r²SCAN predicts that a Ga atom (neighbours O at 1.81, 1.83, 1.84 and 1.89 Å; nearest metal Zn at 3.09 Å; 2.44 Å from the defect) at interstitial H (charge +1; as a hydroxyl; nearest metals Zn at 2.2 Å, Ga at 2.4 Å, In at 2.7 Å, Ga at 2.8 Å and In at 2.9 Å) in a-InGaZnO4 (remark: such values missed their lab check; a learned potential made the glass) has a quadrupole coupling C_Q of ⁷¹Ga of 18.4 MHz and a field-gradient asymmetry η of 0.59.